First-principles data

crystal	space group	method	calculated smallest direct gap [eV]
ZnCrTiSe3S	Pmm2	r2SCAN+rVV10	0.51
BiO6Ti2	P-1, No. 2	r2SCAN+rVV10	1.60